Computed values

According to HSE06, interstitial hydrogen close to the interface of nitridated SiO2 on the polar faces of 4H-SiC (3.5 Å into the amorphous SiO2 from interface 1, the Si face, (0001), of 4H-SiC against nitrided SiO2, bonded to 1 O at charge +1, bonded to 1 Si at charge -1) (remark: one site in one model; its depth differs with its charge) has a total spin moment in charge state +1 of 0.00 μB, a closest-neighbor bond length of the H atom, to O, charge state +1 of 0.973 angstrom and an IAO charge of the H atom, charge state +1 of 0.44 e. At the HSE06 level, N_O with an additional H near the a-SiO2/a-InGaZnO4 interface, model 2 (1.5 Å into the amorphous InGaZnO4 from interface 1) (remark: one site in one model) shows a total spin moment in charge state 0 of 0.00 μB. According to HSE06, an O dangling bond (backed by one Si) with added H near the interface of SiO2 on Si(110) (5.8 Å into the amorphous SiO2 from interface 1) (remark: one site in one model) has a total spin moment in charge state 0 of 0.00 μB.